First-principles data

amorphous SiO2 surface with 4.1 OH groups per nm², band of the bend of OH bonded to Si (mixed with the Si-O stretch of OH bonded to Si; 2 modes per cell) at the reacting site after the step O-H* + O-HfI3* → (O)2HfI2* + HI (earlier: HfI4 binds at O-H and loses I as HI), 1.5 nm² supercell; r2SCAN+rVV10 (remark: such values missed their lab check in r2SCAN+rVV10; one small patch, and a learned potential made the glass; the product may have lower forms; less sure, as it couples to atoms that were held); ω_harm (lowest mode of the band) 866 cm-1; highest harmonic frequency in the band 894 cm-1; harmonic wavenumber for polarization perpendicular to the surface 866 cm-1; infrared absorption wavenumber (harmonic approx., in-plane field) 887 cm-1
amorphous InGaZnO4 surface with 6.9 OH groups per nm², band of the rock of CH3 bonded to Ga (mixed with the Ga-O stretch of OH bonded to Ga; the lower in wavenumber of 2 such; 2 modes per cell) at the reacting site before the step O-GaMe2* + H2O → O-GaMe(OH)* + CH4 (earlier: GaMe3 binds at O-H and loses Me as CH4), 1.2 nm² supercell; r2SCAN+rVV10 (remark: such values missed their lab check in r2SCAN+rVV10; one small patch, and a learned potential made the glass); ω_harm (lowest mode of the band) 688 cm-1; highest harmonic frequency in the band 696 cm-1
Ru(0001) with a (2×2) O adlayer at quarter-monolayer coverage in hcp hollows, band of the C-H stretch of CH bonded to two C and Pt (4 modes per cell) at the reacting site after the step Pt(MeCp)Me3 → C9H15Pt* + H* (Pt(MeCp)Me3 dissociates at a C-H bond of the ring's methyl), 1.0 nm² supercell; r2SCAN+rVV10 (remark: such values missed their lab check in r2SCAN+rVV10; the product may have lower forms); ω_harm (lowest mode of the band) 3213 cm-1; highest harmonic frequency in the band 3237 cm-1
H-passivated Si(100)-2×1 surface made up of H–Si–Si–H dimers, band of the torsion of CH3 bonded to C (mixed with the skeletal bend at N bonded to two C and Hf; 2 modes per cell) at the reacting site after the step Si-H* + Hf(NEt2)4 → Si-Hf(NEt2)3* + HNEt2, 1.2 nm² supercell; r2SCAN+rVV10 (remark: the product may have lower forms; less sure, as it couples to atoms that were held); ω_harm (lowest mode of the band) 307 cm-1; highest harmonic frequency in the band 322 cm-1